Simulation summary

When an O atom (bonded to 1 In, 1 Ga and 1 Zn at 1.84 to 2.09 Å) in amorphous InGaZnO4 of low density (5.53 g/cm³) (defect-free, quenched sample 7) is calculated with HSE06 on r²SCAN geometries (remark: such values missed their lab check; a learned potential made the glass), the quadrupole coupling C_Q of ¹⁷O is 4.08 MHz.